Q: What does r²SCAN molecular dynamics give for the recoil ejection of Mo from the surface of clean Mo(110) + 4.8 S/nm² (Mo kicked along the outward surface normal with 7.765 eV, bonded by 10 Mo-Mo and 1 Mo-S bonds, 1.83 Å beneath the topmost atom, 0.84 nm² supercell, T = 0 K, single trajectory)?
A: The upward displacement of the Mo atom at 14.6 fs is 0.56 angstrom, the upward displacement of the Mo atom at 27.32 fs is 1.01 angstrom, the upward displacement of the Mo atom at 44.01 fs is 1.54 angstrom, the upward displacement of the Mo atom at 62.56 fs is 2.07 angstrom, the upward displacement of the Mo atom at 80.07 fs is 2.51 angstrom and the upward displacement of the Mo atom at 104.26 fs is 3.04 angstrom.